Computed values

An O atom (neighbours Ga at 2.10 Å (which has 4 O), In at 2.13 Å (5 O), In at 2.13 Å (6 O), In at 2.19 Å (6 O); 3.84 Å from the defect) at interstitial H (charge -1; as H on metal; nearest metals Ga at 1.7 Å, Zn at 1.8 Å, Zn at 2.1 Å, Zn at 3.3 Å and Ga at 3.7 Å) in amorphous InGaZnO4 with a low mass density of 5.53 g cm⁻³ was studied in r²SCAN (remark: not checked against measurements; a learned potential made the glass; usually not the lowest form at this charge; includes a lasting rearrangement of the glass; without the cell's charged background, about 0.2 eV higher per unit of positive charge; with the core hole its sign may differ), where its initial-state O 1s core-level shift (CLS) from the mean O binding energy in the defect-free film equals 0.03 eV and its initial-state O 1s core-level shift (CLS) from the same atom's binding energy in the pristine structure equals -0.59 eV.